First-principles data

Q: What does PET-OMat-S (machine-learned potential) give for MgAgBi (F-43m)?
A: The bulk modulus is 50 GPa.